Task: estimate the r²SCAN result for lanthanum bismuth oxide (La3BiO6) (space group Cmc21).
Answer: E_f -3.08 eV per atom

Task: estimate the r²SCAN+rVV10 result for rubidium lithium scandium sulfide (Rb2LiSc3S6) (space group R-3m).
Answer: E_f -2.01 eV per atom

Task: estimate the r²SCAN result for titanium zinc nitride (Ti3ZnN) (space group Cmcm).
Answer: E_f -1.00 eV per atom

Q: What does r²SCAN give for barium lanthanum antimonide (Ba3La2Sb4) (space group Pnma)?
A: The E_f is -1.31 eV per atom.

Task: estimate the r²SCAN+U result for Co2MnSiO6 (space group Pna21).
Answer: E_f -1.98 eV per atom

Q: What does r²SCAN give for the Cr-Ni-Ga compound CrNi2Ga2 (space group P2/m)?
A: The E_f is -0.29 eV per atom.

Q: What does r²SCAN give for LiPb4MnTa5S11 (space group R3m)?
A: The E_f is -1.08 eV per atom.

Task: estimate the r²SCAN result for the Sr-Co-Pd compound Sr4CoPd3 (space group Amm2).
Answer: E_f -0.36 eV per atom

Task: estimate the r²SCAN+rVV10 result for mercury gallium sulfide (HgGa2S2) (space group C2/m).
Answer: E_f -0.54 eV per atom

Q: What does r²SCAN+U give for MgMnZr2O5N (space group P31m)?
A: The E_f is -2.90 eV per atom.

Q: What does r²SCAN give for scandium germanide (Sc6Ge) (space group Pbcm)?
A: The E_f is -0.25 eV per atom.

Q: What does r²SCAN+rVV10 give for RuSnSi2As5 (space group P-1)?
A: The E_f is -0.09 eV per atom.

Task: estimate the r²SCAN result for InRhTiO5 (space group P21/c).
Answer: E_f -2.09 eV per atom

Task: estimate the r²SCAN+rVV10 result for AgGeF3 (space group P3).
Answer: E_f -1.94 eV per atom

Q: What does r²SCAN+rVV10 give for indium antimonide (In5Sb6) (space group P-3m1)?
A: The E_f is -0.06 eV per atom.

Q: What does r²SCAN+U give for copper cobalt oxide (CuCo2O4) (space group Imma)?
A: The E_f is -1.06 eV per atom.

Q: What does r²SCAN give for hafnium manganese antimonide (Hf6MnSb2) (space group P-62m)?
A: The E_f is -0.43 eV per atom.

Task: estimate the r²SCAN result for zirconium palladium boride (ZrPdB) (space group Cmcm).
Answer: E_f -0.91 eV per atom

Task: estimate the r²SCAN result for calcium gallium telluride (CaGa2Te4) (space group I422).
Answer: E_f -0.80 eV per atom

Task: estimate the r²SCAN result for ScAgSn (space group P4/nmm) (no spin).
Answer: E_f -0.48 eV per atom

Q: What does r²SCAN give for Pt3C (space group P-3m1)?
A: The E_f is 0.12 eV per atom.

Task: estimate the r²SCAN+U result for Bi4Co3IO14 (space group Cm).
Answer: E_f -1.06 eV per atom

Q: What does r²SCAN+rVV10 give for aluminum hafnium selenide (Al2HfSe5) (space group C2/m)?
A: The E_f is -1.16 eV per atom.

Q: What does r²SCAN give for barium cobalt oxide (BaCoO2) (space group C2)?
A: The E_f is -2.00 eV per atom.

Task: estimate the r²SCAN+rVV10 result for AuNbSe4 (space group C2/m).
Answer: E_f -0.55 eV per atom

Q: What does r²SCAN+U give for yttrium nickel indium oxide (YNiInO5) (space group Pbam) (without spin polarization)?
A: The E_f is -2.12 eV per atom.

Task: estimate the r²SCAN result for thallium palladium titanium oxide (TlPd2TiO5) (space group P21/c).
Answer: E_f -1.51 eV per atom

Q: What does r²SCAN+rVV10 give for YPSe3 (space group P-1)?
A: The E_f is -1.09 eV per atom.

Q: What does r²SCAN give for Cd2Ti4N3 (space group R-3m)?
A: The E_f is -1.37 eV per atom.

Q: What does r²SCAN give for Ru3GaGe2 (space group P4/mmm)?
A: The E_f is -0.28 eV per atom.

Q: What does r²SCAN+U give for nickel platinum oxide (Ni2PtO4) (space group P4122)?
A: The E_f is -0.98 eV per atom.

Q: What does r²SCAN give for aluminum boride (Al3B) (space group R-3m)?
A: The E_f is 0.24 eV per atom.